Simulation summary

r2SCAN+U run on Sr2CoTeO6 [#14] finished: net magnetization = 0.00 μB per atom